Ba₂RaCl₆ in Immm
functional: r²SCAN+rVV10
formation energy from the elements: -2.99 eV/atom

Bi₄Y₃O₈Cl₅ in P4mm
functional: r2SCAN meta-GGA
formation energy from the elements: -2.31 eV/atom

NaCl-type SrO
functional: DFT (PBE)
formation energy from the elements: -2.72 eV/atom
lab value: formation enthalpy = -592 kJ/mol (NaCl type, 298 K)

YPtSn in Pnma
functional: r2SCAN meta-GGA
formation energy from the elements: -1.17 eV/atom

SnAu₂Gd₂ in P4/mbm
functional: r2SCAN meta-GGA
formation energy from the elements: -0.86 eV/atom

K6Mg5(CO3)8 in R-3m
functional: r²SCAN+rVV10
formation energy from the elements: -2.10 eV/atom

BaMoB₂O₆ in P-1
functional: r²SCAN+U
formation energy from the elements: -2.69 eV/atom

LuCo2PH in Cmcm
functional: r2SCAN meta-GGA
formation energy from the elements: -0.70 eV/atom

ThCs₂O₃ in P6₃/mcm
functional: r2SCAN meta-GGA
formation energy from the elements: -2.59 eV/atom

trigonal K₂SiH₆
functional: r2SCAN meta-GGA
formation energy from the elements: -0.23 eV/atom

CoK₂H₅ in Cmcm, no spin
functional: r2SCAN meta-GGA
formation energy from the elements: -0.06 eV/atom

HfOF in I4₁md
functional: r2SCAN meta-GGA
formation energy from the elements: -3.04 eV/atom

SnHgCa₂ in Fm-3m
functional: r2SCAN meta-GGA
formation energy from the elements: -0.73 eV/atom

vaterite-type YBO₃ in C2/c
functional: HSE06 hybrid DFT
formation energy from the elements: -3.27 eV/atom

Pa₂Th₃Sr₂O₁₃ in R3m
functional: r2SCAN meta-GGA
formation energy from the elements: -3.87 eV/atom

MnLiSiO₄ in Imma
functional: r2SCAN meta-GGA
formation energy from the elements: -2.48 eV/atom

VAg₂KSe₄ in I-42m
functional: DFT (PBE)
formation energy from the elements: -0.54 eV/atom

PbSe in I4/m
functional: r2SCAN meta-GGA
formation energy from the elements: -0.57 eV/atom
lab value: PbSe (Fm-3m): formation enthalpy = -0.5332 eV/atom (298 K)

Be₁₂Nb in I4/mmm
functional: r2SCAN meta-GGA
formation energy from the elements: -0.16 eV/atom
lab value: formation enthalpy = -29.8 kcal/mol (298 K)

Mn8CoGa in Pmn21
functional: r2SCAN meta-GGA
formation energy from the elements: -0.09 eV/atom

Zn₂Ir₄CaGe₂ in I4/mmm
functional: r2SCAN meta-GGA
formation energy from the elements: -0.48 eV/atom

YbAs₂ in Cmcm
functional: r2SCAN meta-GGA
formation energy from the elements: -0.92 eV/atom

MnF₃ in Pm-3m
functional: r²SCAN+U
formation energy from the elements: -2.75 eV/atom
lab value: MnF3 (C2/c): formation enthalpy = -1071 kJ/mol (298.15 K)

Pt₄Y₅Lu in P4/mbm
functional: r2SCAN meta-GGA
formation energy from the elements: -1.12 eV/atom